Calculations on Pd6SiTe2 (#189) with r²SCAN yield a density of 9.86 g/cm³, an energy above competing phases of 63 meV/atom, a cohesive energy of 4.19 eV/atom and a states at Fermi level of 0.33 per eV per atom.
Calculations on Pb3AuS4 (#139) with r2SCAN+rVV10 yield a density of 7.81 g/cm³ and a cohesive energy of 3.68 eV/atom.
Calculations on Zn2(BO3)(OH) (#4) with r2SCAN+rVV10 yield a density of 3.83 g/cm³, an energy above competing phases of 29 meV/atom and a cohesive energy of 4.78 eV/atom.
Calculations on Ir3In2GaB (#38) with r²SCAN yield a density of 13.21 g/cm³, an energy above competing phases of 27 meV/atom, a cohesive energy of 5.35 eV/atom and a states at Fermi level of 0.25 per eV per atom.
In the lab, BiB3O6 (α, C2) shows a density of 5.033 g/cm³ (single crystal). With r²SCAN, we obtain for orthorhombic BiBO a density of 6.34 g/cm³, an energy above competing phases of -18 meV/atom and a cohesive energy of 6.10 eV/atom.
Calculations on Ba2Ru2HgAs2 (P21/m) with r2SCAN+rVV10 yield a density of 7.52 g/cm³, an energy above competing phases of 78 meV/atom, a cohesive energy of 4.26 eV/atom and a states at Fermi level of 0.53 per eV per atom.
Calculations on ThOsIrAsP (#129) with DFT-LDA yield a density of 14.10 g/cm³ and a states at Fermi level of 0.52 per eV per atom.
Calculations on CaNi2As2 (I4/mmm) with r2SCAN+rVV10 yield a density of 6.33 g/cm³, an energy above competing phases of -24 meV/atom, a cohesive energy of 4.37 eV/atom and a states at Fermi level of 0.45 per eV per atom.
Calculations on Be4TeSe3 (P3m1) with vdW-DF-cx yield a density of 4.50 g/cm³ and an energy above competing phases of 39 meV/atom.
Calculations on MoSi2N4 (P63/mmc) with r2SCAN+rVV10 yield a density of 4.85 g/cm³ and a cohesive energy of 6.14 eV/atom.
With r2SCAN+rVV10, we obtain for Mg2GeSe4 (Pnma) a density of 4.38 g/cm³, an energy above competing phases of -21 meV/atom and a cohesive energy of 3.63 eV/atom.
In experiments on Tb3CuSnS7 (P63), the density is 5.79 g/cm³ (hexagonal, calculated from X-ray cell). With r²SCAN, we obtain for Tb3CuSnS7 (#173) a density of 5.70 g/cm³ and an energy above competing phases of 1 meV/atom.
When TiB2 (P6/mmm) is measured, the density is 4.5 g/cm³ (whisker) and the cohesive energy is 1860 kJ/mol. With r²SCAN, we obtain for AlB2-type titanium diboride a density of 4.52 g/cm³, a cohesive energy of 6.80 eV/atom and a states at Fermi level of 0.124 per eV per atom.
Calculations on FeCoP (Pnma) with r²SCAN yield a density of 7.50 g/cm³, an energy above competing phases of -30 meV/atom, a cohesive energy of 4.69 eV/atom and a states at Fermi level of 0.25 per eV per atom.
With r²SCAN, we obtain for M-LiTa3O8 a density of 8.19 g/cm³, an energy above competing phases of -10 meV/atom and a cohesive energy of 7.05 eV/atom.
As measured, Mg (HCP, P63/mmc) has a density of 1.74 g/cm³ (298 K). As measured, Mg (hcp, P63/mmc) has a cohesive energy of 35.6 kcal/mol, or 1.54 eV per atom (heat of sublimation). Calculations on Mg (P63/mmc) with r²SCAN yield a density of 1.65 g/cm³, a cohesive energy of 1.58 eV/atom and a states at Fermi level of 0.394 per eV per atom.